Computed values

Ag₇Ga₂In₂ (space group C2/m) by r²SCAN -> imaginary dielectric function ε2 (interband only) at 3 eV 9.5, imaginary dielectric function ε2 (interband only) at 5 eV 3.1
Ba₂BiCu₄Sb₃ (space group P-4m2) by r²SCAN -> Bi 6p orbital occupancy per atom 3.8, band center ε_6p − EF of occupied Bi states -3.05 eV, Sb 5s orbital occupancy per atom 1.7, band center ε_5s − EF of occupied Sb states -9.41 eV, Sb 5p orbital occupancy per atom 4.2, band center ε_5p − EF of occupied Sb states -2.80 eV
CNSn₂V₄ (space group P-3m1) by r²SCAN -> real dielectric function ε1(633 nm) 2.8, imaginary relative permittivity (2nk) at 633 nm 19
La2Pd4Au2Ge (space group I4/mmm) by r²SCAN -> cell volume per atom 20.3 A^3/atom
C18H14O2S2 (space group P-1) by r²SCAN+rVV10 -> average C Bader charge 0.05 e, average H Bader charge 0.07 e, average O Bader charge -1.19 e, average S Bader charge 0.22 e
Ge₂SeSnTe₂ (space group Cmc2₁) by HSE06 -> calculated smallest valence-to-conduction band separation at the same k-point 1.01 eV, calculated energy gap including spin-orbit interaction 0.79 eV, calculated min. direct gap (incl. SOC) 0.95 eV
Mg15Sb (space group P-6m2) by r²SCAN -> Sb 5s orbital occupancy per atom 1.9, band center ε_5s − EF of occupied Sb states -9.75 eV, Sb 5p orbital occupancy per atom 4.7, band center ε_5p − EF of occupied Sb states -3.42 eV
Ru₂SbY₅ (space group I4/mcm), 121Sb Mössbauer effect by r²SCAN -> antimony isomer shift referenced to InSb 1.43 mm/s, Mössbauer quadrupole coupling of antimony 0.11 mm/s, antimony electric field gradient (Vzz) -0.25 ×10²¹ V/m², electric field gradient asymmetry η at the antimony nucleus 0.00